First-principles data

tetragonal La1 Pd2 Zn2 [I4/mmm, No. 139] by MACE-MPA-0 (machine-learned potential) -> average volume per atom 19.9 Å³ per atom